Calculated properties

According to r²SCAN ΔSCF on r²SCAN+rVV10 geometries, a surface Zr atom (bonded to 6 O, and to I of the adsorbate; 1.4 Å below the adsorbate-free surface's top heavy atom; one of 4 alike) beside intact adsorbed HfI4 on clean monoclinic ZrO2(-111) slab (at a coverage of 0.75/nm²) (remark: its lab check passed, but had no case like this; less sure for a transition metal in a compound) has a Zr 3d5/2 binding energy shift relative to the substrate peak of -0.21 eV, a Zr 3d5/2 core-level shift excluding final-state screening, relative to the same line of the substrate of -0.10 eV and a final-state contribution to the Zr 3d5/2 core-level shift relative to the substrate peak of -0.11 eV.